Computed values

HSE06 gives Pt on Ga's site in wurtzite GaN (P63mc) (charge +1, spin 1, about Cs symmetry, nucleus: Ga with 4 N at 1.93 to 1.99 Å, 3.16 Å from the atom with the most spin, mean of 2 alike) (remark: the ground state is unsure) a quadrupole coupling eQVzz/h of ⁶⁹Ga of 17.8 MHz, a field-gradient asymmetry η of 0.42, a net spin on the atom (in its Voronoi cell) of -0.001 electrons, a net s spin on the atom (in its PAW sphere) of -0.001 electrons, a net p spin on the atom (in its PAW sphere) of -0.003 electrons and a net d spin on the atom (in its PAW sphere) of 0.002 electrons.